Calculated properties

| Compound | Symmetry | Case | Theory | d_min(Nb–Te), q = -1 [Å] | Niobium displacement from the lattice site in the -1 charge state [Å] |
|---|---|---|---|---|---|
| ordered Mg0.75Cd0.25Te | No. 215 | Nb_Cd, atomically ordered alloy | DD-RSH-CAM | 2.85 | 0.01 |